Computed values

formula; space group; case; functional; density of electronic states g(E) within roughly 0.2 eV on either side of the Fermi level [states/eV per atom]
Hf2Ni2Zn3; C2/m, monoclinic; (100) surface, film thickness 4.1 Å; r2SCAN; 0.764